Computed values

According to r2SCAN, Y3InN2 in P63/mmc has a surface energy of the lowest termination of the easiest face of 1.31 J/m² and a work function of the lowest termination of the easiest face of 4.38 eV.

At the RPBE level, the TlSe-type InGaTe2(110) surface in I4/mcm (remark: relaxed again to a volume 9% larger than its try's) shows an adsorption energy of H by RPBE of 1.00 eV, an adsorption energy of S by RPBE of 0.40 eV and an adsorption energy of H less that of S by RPBE of 0.60 eV.

At the HSE06+D3 level, Ga2TeSe2 in I41md shows a magnetic moment of 0.00 μB/atom.

According to r2SCAN, SrLaCl5 in C2/c has an electronic permittivity by r2SCAN of 3.36.

At the r²SCAN+rVV10 level, the (01-15) surface of β-MoB2 in R-3m shows a surface energy of 3.25 J/m2.

According to r2SCAN, KLiF2 in P4/nmm has an electronic permittivity by r2SCAN of 1.98.

At the DD-RSH-CAM level, M-SbOF shows a calculated band gap by DD-RSH-CAM of 5.62 eV.

According to the study of a defect (r²SCAN, along one configuration coordinate), Po_{Ti} in Hf3TiO8 in I-42m has a width of the defect's emission band at half its height, at 300 K of 0.62 eV and a defect's Huang-Rhys factor of 11.3.

At the r²SCANh level, BiSc16In15O48 in R3 shows a formation energy of -2.81 eV/atom.

According to the study of adsorption in BEEF-vdW (on RPBE's structures), the gamma-MoC(10-10) surface has a spread of the adsorption energy of O over BEEF-vdW's ensemble of 0.18 eV, a spread of the adsorption energy of N over BEEF-vdW's ensemble of 0.24 eV and a spread of the adsorption energy of N less that of O over BEEF-vdW's ensemble of 0.34 eV.

At the r2SCAN level, Sc2Rh5Si in Cmmm shows a magnetic moment of 0.00 μB/atom.

According to the study of a defect (r²SCAN, against HSE06's band edges), N_{i} in NiSi64 in R-3m has a defect's formation energy in mid-gap, under the growth that favours it of 2.68 eV and an interstitial's formation energy in mid-gap, from its element of 0.44 eV.

At the r²SCAN+rVV10 level, CuMg2GaS4 in Pmn21 shows a bulk modulus of 72 GPa.

At the r2SCAN level, the (114) surface of Mg8Hg4Zn3BeS16 in I-4m2 shows a surface energy of 0.53 J/m2.

At the r²SCAN+rVV10 level, the cinnabar-type HgSe(10-10) surface shows a surface energy of 0.32 J/m2.

According to HSE06, ZnNiTe3O8 in C2 has a calculated band gap of 4.58 eV.

At the r2SCAN level, Dy5BS4 in I4/m shows a formation energy of -2.00 eV/atom.

According to optB86b-vdW, AsS2 in C2 has a formation energy of -0.13 eV/atom.

According to r²SCAN+rVV10, Ca4Sb2Te in I-42d (remark: no self-trapped carrier was found) has a hole self-trapping energy of 0.00 eV.

At the r²SCAN+U+rVV10 level, NiS2O6F2 in P-3 (remark: the magnetic order is undecided) shows a magnetic moment of 0.18 μB/atom.

At the r2SCAN level, La5Ir2 in C2/c (remark: the magnetic order is undecided) shows a largest atomic moment of 0.04 μB, a magnetisation of 0.02 T, a size of the spin polarisation at Fermi level of 6 % and a lead of parallel spins over the best other order of 3 meV per magnetic atom.

At the r²SCAN+rVV10 level, Bi3Te4 in R-3m shows a formation energy of -0.19 eV/atom.

According to r2SCAN, Ag16Cu8PtO4(PO4)7 in P1 has a density of 6.41 g/cm³, an energy above competing phases of 109 meV/atom and a cohesive energy of 4.19 eV/atom.

According to r2SCAN, La16Pd31PtB32C16 in I-42m has a formation energy of -0.58 eV/atom.

According to r2SCAN, Ba2Cu2O3 in C2/m has a depth of the self-trapped hole's level of 0.83 eV and a hole self-trapping energy of 0.36 eV.

According to r2SCAN, the OsSi15C16(001) surface in Cm has a surface energy of 2.41 J/m2.

At the r²SCAN+rVV10 level, the ThOs2SiC(112) surface in Cmcm shows a surface energy of 2.07 J/m2.

At the r²SCAN+rVV10 level, Cu5Si in P-62m shows a volume of 11.4 Å³/atom.

According to r2SCAN, the ThRh3As2(100) surface in C2/m has a surface energy of 1.29 J/m2.

According to r2SCAN, SOF2 in P21/c has an electronic permittivity by r2SCAN of 2.14.

At the r2SCAN level, Pb5ZrTi4O15 in Cmm2 shows a bulk modulus of 84 GPa.

According to r2SCAN, the TaNb2Pd(113) surface in Cmmm has a work function of 4.32 eV.